Computed values

amorphous SiO2 with 4.1×10¹⁴ OH/cm², reaction Ru(tmm)(CO)3 → Ru(tmm)(CO)2* + CO (Ru(tmm)(CO)3 = tricarbonyl(trimethylenemethane)ruthenium) at a full inhibitor layer of (dimethylamino)trimethylsilane (bound by SiMe3(NMe2) + H* → SiC3H9* + C2H7N; 2.8 per nm²), less one molecule per cell,, A = 1.45 nm², P = 10 Pa by transition-state theory on optB88-vdW//r²SCAN+rVV10 (remark: not checked against measurements; one patch of a glass that a learned potential made; the slab has a lower form; with estimated vibrations) => activation energy for reaction out of the adsorbed state from the Arrhenius equation at 250 °C 1.79 eV, log10 of the forward rate constant from the adsorbed state (s⁻¹) at 250 °C -5.3, log10 of the reverse rate constant in s⁻¹ at 250 °C 8.6, activation energy from the local Arrhenius slope for gaseous product desorption at 250 °C 0.33 eV, log10 of the rate coefficient for desorption of the gaseous product in s⁻¹ at 250 °C 12.0, log10 γ (γ = reaction probability per collision) at 250 °C -15.8
a-Si3N4 with 4.3 NH2/nm² and 4.3 NH/nm², reaction RuCpEt(CO)2 → RuC9H10O2* (in which the surface's Si-N bond parts; RuCpEt(CO)2 = dicarbonyl(cyclopentadienyl)(ethyl)ruthenium), A = 1.16 nm², P = 10 Pa by transition-state theory on ωB97M-V//r²SCAN+rVV10 (remark: r2SCAN+rVV10 missed its lab check on sticking probabilities; its edge-sharing tetrahedra may be unusually reactive; one patch of a glass that a learned potential made; the slab has a lower form) => activation energy for reaction out of the adsorbed state from the Arrhenius equation at 250 °C 1.28 eV, log10 of the forward rate constant from the adsorbed state (s⁻¹) at 250 °C -1.3, log10 of the reverse rate constant in s⁻¹ at 250 °C 0.7, log10 of the one-way (forward) rate per site in s⁻¹ at 250 °C, with no reverse reaction -7.5
bare Ru(0001) slab, reaction Ta(NMe2)5 → C10H29N5Ta* + H* (by C-H scission; Ta(NMe2)5 = pentakis(dimethylamido)tantalum) at a full inhibitor layer of bis(dimethylamino)dimethylsilane (bound by SiMe2(NMe2)2 → SiC6H17N2* + ½ H2; 1.9 per nm²), less one molecule per cell,, A = 1.57 nm², P = 10 Pa by transition-state theory on r²SCAN+rVV10 (remark: not checked against measurements; with estimated vibrations) => activation energy for reaction out of the adsorbed state from the Arrhenius equation at 250 °C 0.28 eV, log10(ν / s⁻¹) of the reaction out of the adsorbed state at 250 °C 9.6, log10 of the forward rate constant from the adsorbed state (s⁻¹) at 250 °C 6.9, log10 of the reverse rate constant in s⁻¹ at 250 °C 6.4, log10 γ (γ = reaction probability per collision) at 250 °C -1.8
bare W(110) slab, reaction AlMe2(OiPr) → AlMe(OiPr)* + Me* (AlMe2(OiPr) = isopropoxodimethylaluminium) at a full inhibitor layer of acetic acid (bound by AcOH → C2H3O2* + ½ H2; 7.4 per nm²), less one molecule per cell,, A = 1.48 nm², P = 10 Pa by transition-state theory on rev-vdW-DF2//r²SCAN+rVV10 (remark: not checked against measurements; from a constrained structure, not a true saddle; the inhibitors move aside, over an unknown barrier; with estimated vibrations) => activation energy for reaction out of the adsorbed state from the Arrhenius equation at 250 °C 1.72 eV, log10 of the forward rate constant from the adsorbed state (s⁻¹) at 250 °C -5.9, log10 of the reverse rate constant in s⁻¹ at 250 °C -5.1, log10 γ (γ = reaction probability per collision) at 250 °C -21.0